DFT results

Calculations on Mo((CH3)3CN)2(N(CH3)2)2 adsorbed on Mo(321) precovered with 3.0 N(CH3)2 per nm² (1.67 nm² cell) with r2SCAN+rVV10//rev-vdW-DF2 (remark: the same calculation in rev-vdW-DF2 missed its lab check on clean surfaces; the program warned about an electronic state; an adsorbed state may be short-lived) yield an adsorption energy (negative if bound) of -0.71 eV.